Calculated properties

Crystal	Symmetry	Method	Magnetization M [Bohr magnetons per atom]
RuGaH6	R-3	DFT-LDA	0.11